DFT results

With r2SCAN+rVV10, we obtain for melt-quenched amorphous ZrO2–SiO2–HfO2–La2O3 (50.3 mol% ZrO2, 27.2 mol% SiO2, 17.8 mol% HfO2, 4.7 mol% La2O3) (remark: a learned potential made the glass) a harmonic c_V at 100 K of 0.168 J/(g K), a harmonic c_V at 150 K of 0.258 J/(g K), a harmonic c_V at 200 K of 0.328 J/(g K), a harmonic c_V at 250 K of 0.382 J/(g K), a harmonic c_V at 300 K of 0.423 J/(g K) and a harmonic c_V at 400 K of 0.478 J/(g K).
Calculations on amorphous Zr77Al12Ti11 oxide with r2SCAN+rVV10 (remark: a learned potential made the glass) yield a harmonic c_V at 500 K of 0.592 J/(g K) and a harmonic c_V at 600 K of 0.613 J/(g K).
Calculations on melt-quenched amorphous TiO2–Bi2O3 (93.6 mol% TiO2, 6.4 mol% Bi2O3) with r2SCAN+rVV10 (remark: a learned potential made the glass) yield a harmonic c_V at 500 K of 0.662 J/(g K) and a harmonic c_V at 600 K of 0.686 J/(g K).
With r2SCAN+rVV10, we obtain for melt-quenched amorphous Ga17Ge23Se60 (at.%) (remark: a learned potential made the glass) a harmonic c_V at 100 K of 0.222 J/(g K), a harmonic c_V at 150 K of 0.269 J/(g K), a harmonic c_V at 200 K of 0.291 J/(g K), a harmonic c_V at 250 K of 0.304 J/(g K), a harmonic c_V at 300 K of 0.311 J/(g K) and a harmonic c_V at 400 K of 0.318 J/(g K).
Calculations on amorphous Si30Ge29Se22S19 with r2SCAN+rVV10 (remark: a learned potential made the glass) yield a harmonic c_V at 500 K of 0.449 J/(g K) and a harmonic c_V at 600 K of 0.455 J/(g K).
With r2SCAN+rVV10, we obtain for melt-quenched amorphous Si0.58La0.25Al0.17O0.8N0.66 (remark: a learned potential made the glass) a harmonic c_V at 500 K of 0.648 J/(g K) and a harmonic c_V at 600 K of 0.685 J/(g K).
Calculations on melt-quenched amorphous Al2O3–TiO2–ZrO2–La2O3 (19.1 mol% Al2O3, 35.5 mol% TiO2, 32.9 mol% ZrO2, 12.5 mol% La2O3) with r2SCAN+rVV10 (remark: a learned potential made the glass) yield a harmonic c_V at 100 K of 0.193 J/(g K), a harmonic c_V at 150 K of 0.305 J/(g K), a harmonic c_V at 200 K of 0.395 J/(g K), a harmonic c_V at 250 K of 0.463 J/(g K), a harmonic c_V at 300 K of 0.513 J/(g K) and a harmonic c_V at 400 K of 0.579 J/(g K).
Calculations on a-Ni74B26 (at.%) with DFT (r2SCAN) (remark: a learned potential made the glass) yield a harmonic c_V at 500 K of 0.504 J/(g K) and a harmonic c_V at 600 K of 0.514 J/(g K).
With DFT (r2SCAN), we obtain for amorphous Co86B14 (remark: a learned potential made the glass) a harmonic c_V at 500 K of 0.455 J/(g K) and a harmonic c_V at 600 K of 0.461 J/(g K).
With r2SCAN+rVV10, we obtain for melt-quenched amorphous Ge23Sb31P7Se39 (at.%) (remark: a learned potential made the glass) a harmonic c_V at 500 K of 0.280 J/(g K) and a harmonic c_V at 600 K of 0.282 J/(g K).
With r2SCAN+rVV10, we obtain for amorphous Ta58Pb42 oxide (remark: a learned potential made the glass) a harmonic c_V at 100 K of 0.131 J/(g K), a harmonic c_V at 150 K of 0.175 J/(g K), a harmonic c_V at 200 K of 0.209 J/(g K), a harmonic c_V at 250 K of 0.234 J/(g K), a harmonic c_V at 300 K of 0.253 J/(g K) and a harmonic c_V at 400 K of 0.277 J/(g K).
Calculations on melt-quenched amorphous Mo60Si40 with DFT (r2SCAN) (remark: a learned potential made the glass) yield a harmonic c_V at 500 K of 0.347 J/(g K) and a harmonic c_V at 600 K of 0.351 J/(g K).
Calculations on a-Fe59Mo13B28 (at.%) with DFT (r2SCAN) (remark: a learned potential made the glass) yield a harmonic c_V at 500 K of 0.479 J/(g K) and a harmonic c_V at 600 K of 0.489 J/(g K).
With r2SCAN+rVV10, we obtain for amorphous Sn45Zn21Ga20Zr14 oxide (remark: a learned potential made the glass) a harmonic c_V at 100 K of 0.177 J/(g K), a harmonic c_V at 150 K of 0.265 J/(g K), a harmonic c_V at 200 K of 0.334 J/(g K), a harmonic c_V at 250 K of 0.385 J/(g K), a harmonic c_V at 300 K of 0.422 J/(g K) and a harmonic c_V at 400 K of 0.470 J/(g K).
Calculations on melt-quenched amorphous Te50Ag25Sb25 with r2SCAN+rVV10 (remark: a learned potential made the glass) yield a harmonic c_V at 500 K of 0.204 J/(g K) and a harmonic c_V at 600 K of 0.205 J/(g K).
With r2SCAN+rVV10, we obtain for amorphous Si77Zr18B5 oxynitride with 26% N (remark: a learned potential made the glass) a harmonic c_V at 500 K of 0.831 J/(g K) and a harmonic c_V at 600 K of 0.884 J/(g K).